DFT results

formula	system	theory	remark	decadic logarithm of the uptake rate ratio r(Pt(111))/r(HfO2) at 250 °C
pair of bare Pt(111) and, as its reference, amorphous HfO2 with 6.7 OH/nm²	initial uptake of MoO2Cl2 with no inhibitor, precursor at 10 Pa	transition-state theory on r2SCAN+rVV10 (no better than guessing on published processes)	this method missed its lab check on sticking probabilities; first steps on ideal surfaces, not a film's selectivity; one patch of a glass that a learned potential made; this approach missed its lab check on selectivity; uptake on Pt(111) is rough	-0.2